Simulation summary

compound  space group  system  theory  remark  ΔE_sub [eV]
L12 PtNi3  Pm-3m  Au substituting for Pt, 1 in 8  BEEF-vdW  doubtful: it includes the strain energy of another functional's geometry  0.61